First-principles data

individual sulfur adatom on the surface of monolayer 1T-HfS₂ by r2SCAN+rVV10 (remark: not checked against measurements) → Ead, free-atom reference (negative for exothermic adsorption) -2.026 eV